formula	space group	system	functional	cell volume per atom [Å³ per atom]
MgZnSn2As4	I-4	+2% biaxial strain in the (100) plane	LC-ωPBE	25.6
SrAu$_{2}$InSn	Imm2	-	DFT-PBEsol	24.3
YNiSiN	P4/nmm	-	DFT-r2SCAN	13.5
Sc$_{2}$MoO$_{6}$	I$\bar{4}$2m	-	TM	12.2
Hf$_{2}$TiSiC$_{4}$	P3m1	-	DFT-PBEsol	13.6
ordered In$_{0.5}$Al$_{0.25}$Ga$_{0.25}$P$_{0.75}$As$_{0.25}$	Cm	-	mBEEF	23.6
Ta$_{8}$ZrNb	P$\bar{1}$	-	DFT-HSE06	18.5
ThCr2Si2-type SrCo2Si2	I4/mmm	+0.5% biaxial strain in the (001) plane	SOGGA	15.8